Simulation summary

Ni4Pt4Cu (space group I4/mmm), +3% biaxial strain in the (110) plane
functional: EAM (force field)
energy relative to the unstrained cell: 8.946 meV/atom
mean in-plane stress, positive in tension: 3.613 GPa

triclinic C14H4Cl6N4 (space group P-1)
functional: rVV10
remark: doubtful
mean electron effective mass: 4.31 m_e

monoclinic La2Hf2O7 (space group P21)
functional: DD-RSH-CAM+SOC
theoretical smallest direct gap: 7.094 eV

monoclinic YInAl2N4 (space group C2/m)
functional: PET-OMat-S (machine-learned potential)
bulk modulus: 186 GPa